According to r²SCAN+rVV10, the reaction O-H* + O-AlEt2* → (O)2AlEt* + C2H6 (later ligand exchange; following O-H* + AlEt3 → O-AlEt2* + C2H6; the grafted Al is bonded to one O and one OH of the surface) on amorphous SiO$_{2}$ with 4.1 OH groups per square nanometer (1.45 nm² cell) (remark: one patch of a glass that a learned potential made) has a H-C distance at the transition state (a bond that the reaction forms) of 1.79 Å, a O-H distance at the transition state (a bond that the reaction breaks) of 1.04 Å, a Al-C distance at the transition state (a bond that the reaction breaks) of 2.05 Å and a lower bound on the transition state's imaginary frequency of 171 cm-1.